Task: estimate the GGA-PBEsol result for Cu1 Ge1 S4 Y1 (I-4).
Answer: Debye temperature (elastic) 278.7 K

Task: estimate the HSE result for Ir1 Ni1 Si2 (Pmc21).
Answer: Debye temperature (elastic) 453.4 K